cubic Ba4HfAs4 (space group No. 218) by HSE => calculated smallest valence-to-conduction band separation at the same k-point 1.75 eV
(100) monoclinic Ba3IrO6 surface (space group No. 12) by r²SCAN => surface formation energy 0.8 J m-2
rhombohedral Pd2CuSn4 (space group No. 166), spin-orbit: if heavy by Ziman's formula (on r2SCAN's electron-phonon coupling, with PBEsol's spin-orbit correction) => relative increase in electron-phonon resistivity with temperature at room temperature in r²SCAN (spin-orbit correction included, if any) 0.345 % per K
monoclinic SbTe2 (space group No. 12) by HSE => calculated smallest valence-to-conduction band separation at the same k-point 0.58 eV
orthorhombic Na2LiMnF5 (space group No. 46) by r2SCAN+U => K_0 51 GPa
cubic hafnium oxysulfide (space group No. 198) by HSE => calculated energy band gap 4.0 eV
monoclinic bismuth(III) telluride (space group No. 12) by optB86b-vdW => density 7.85 g/cc, signed distance to the hull of all other phases (positive above) 61 meV per atom, density of states at the Fermi level 0.02 per eV per atom [experimental value: Bi2Te3 (tellurobismuthite, R-3m): density 7.642 g/cm³]
monoclinic Sr2La3Nb3O14 (space group No. 5) by r²SCAN => average volume per atom 15 A^3/atom
cubic CoNiBe2 (space group No. 225) by r²SCAN => K_0 209 GPa
α-zirconium by r²SCAN => net magnetization 0.0 μB/atom
tetragonal Cd3Ga2Si2As4S4 (space group No. 81) by r²SCAN => net magnetization 0.0 μB/atom
rhombohedral Li3Y2Zr5N9 (space group No. 160) by GGA-PBEsol => formation energy per atom -1.6 eV/atom